Simulation summary

formula	system	method	remark	result
Si(001) surface covered with SiO2	Si dangling bond (backed by three Si, a model of the Pb1 centre) with added OH near the interface, distance from interface 2 into the Si: 0.7 Å	hybrid DFT (HSE06)	one site in one model; the site was built around H, so may be tight; a lower structure may be missing; not checked against measurements	BE relative to a free OH radical (positive = bound), charge state 0 initial and final 4.62 eV; binding energy (positive if bound) relative to a free OH radical (Fermi level at the VBM of Si) 4.62 eV; binding energy (positive if bound) relative to a free OH radical (Fermi level at mid-gap of Si) 4.62 eV; binding energy (positive if bound) relative to a free OH radical (Fermi level at the CBM of Si) 4.44 eV
Si dangling bond (backed by three O) with added OH near the interface of SiO2 on the polar faces of 4H-SiC	4.6 Å into the a-SiO2 from interface 1, (0001) Si face of 4H-SiC in contact with SiO2	DFT (r2SCAN)	one site in one model; the site was built around H, so may be tight; a lower structure may be missing; not checked against measurements	BE relative to a free OH radical (positive = bound), charge state 0 initial and final 5.95 eV; binding energy (positive if bound) relative to a free OH radical (Fermi level at the VBM of 4H-SiC) 4.45 eV; binding energy (positive if bound) relative to a free OH radical (Fermi level at mid-gap of 4H-SiC) 5.75 eV; binding energy (positive if bound) relative to a free OH radical (Fermi level at the CBM of 4H-SiC) 5.95 eV
As dangling bond (backed by one Al, one Ga and one In) with added OH near the interface of Al2O3 on As-terminated In0.5Ga0.5As(001)	depth 0.8 Å in In0.5Ga0.5As from interface 2, between its lower As-terminated (001) face and Al2O3	DFT (r2SCAN)	one site in one model; the defect moves or rebonds away from this site; the site was built around H, so may be tight; a lower structure may be missing; the passivant doesn't stay bonded at the defect; not checked against measurements	binding energy (positive if bound) relative to a free OH radical (Fermi level at the VBM of In0.5Ga0.5As) 3.31 eV; binding energy (positive if bound) relative to a free OH radical (Fermi level at mid-gap of In0.5Ga0.5As) 3.51 eV